First-principles data

Formula; Case; Functional; Remark; Result
a-Ga-Zn-O (cation ratio Ga:Zn = 1:2); O atom (bonded to 4 Zn at 1.94 to 2.05 Å), defect-free, quenched sample 7; DFT (r2SCAN); "such values missed their lab check; a learned potential made the glass; the sign means little, as η is near 1"; "¹⁷O NMR quadrupolar coupling parameter C_Q -2.98 MHz; quadrupolar asymmetry parameter ηQ 0.90"
amorphous InGaZnO_x (In/Ga/Zn molar ratio 2/3/1); "O atom (bonded to 2 In and 1 Ga; 1.96 Å from the defect) at interstitial H (charge +1; as a hydroxyl; nearest metals Ga at 2.4 Å, Ga at 2.5 Å, In at 2.7 Å, Ga at 2.9 Å and Ga at 3.0 Å)"; HSE06 on r2SCAN geometries; "such values missed their lab check; a learned potential made the glass"; ¹⁷O NMR quadrupolar coupling parameter C_Q 4.65 MHz